DFT results

Task: estimate the PBEsol result for F_N in Cr₂Nb₂CN [P4mm, #99] (substituted fraction x = 1/4).
Answer: density of states within about 0.4 eV of the Fermi level 0.504 states/eV per atom

Task: estimate the r2SCAN result for Cu_Se× in Cu₃Se₂ [Cm, #8] (30-atom supercell) (remark: doubtful).
Answer: density of states within about 0.4 eV of the Fermi level 0.474 states/eV per atom

Q: What does PBEsol give for Al₆TaTi [Cmmm, #65]?
A: The density of states within about 0.4 eV of the Fermi level is 0.315 states/eV per atom.

Q: What does SCAN give for Zr_Na (next to 4 Al, 4 Ge, 4 Na and 1 Si) in Al₂Na₂SiGe [P4mm, #99] (substituted fraction x = 1/8)?
A: The density of states within about 0.4 eV of the Fermi level is 0.293 states/eV per atom.

Task: estimate the PBEsol result for Bi_Sn in epsilon-SnCu₃ [Pmmn, #59] (25% Bi doping).
Answer: density of states within about 0.4 eV of the Fermi level 0.253 states/eV per atom

Q: What does r2SCAN give for AlCu₃ [Pmmm, #47]?
A: The density of states within about 0.4 eV of the Fermi level is 0.273 states/eV per atom.

Task: estimate the PBEsol result for 312 MAX phase Ti₃C₂Ge.
Answer: density of states within about 0.4 eV of the Fermi level 0.306 states/eV per atom

Q: What does r2SCAN give for Al₁₆Ir₇Ti₆ [Fm3̄m, #225] (remark: doubtful)?
A: The density of states within about 0.4 eV of the Fermi level is 0.429 states/eV per atom.

Task: estimate the SCAN result for Ag3O4 [P21/c] (remark: doubtful).
Answer: density of states within about 0.4 eV of the Fermi level 0.391 states/eV per atom

Q: What does r2SCAN+rVV10 give for Br_S (site 4 of 4) in 6R-tantalum disulfide (substituted fraction x = 1/16)?
A: The density of states within about 0.4 eV of the Fermi level is 0.403 states/eV per atom.

Task: estimate the LDA result for CSi4 [P1].
Answer: density of states within about 0.4 eV of the Fermi level 0.086 states/eV per atom

Task: estimate the PBEsol result for SnGe [F-43m].
Answer: density of states within about 0.4 eV of the Fermi level 0.062 states/eV per atom